Computed values

| formula | space group | method | result |
|---|---|---|---|
| CsAsSe₂ | C2/c | DD-r2SCANH with spin-orbit coupling | theoretical band gap Eg 3.21 eV |
| BiMgSbO₆ | P321 | r2SCAN+rVV10 | magnetic moment per atom 0.00 μB per atom |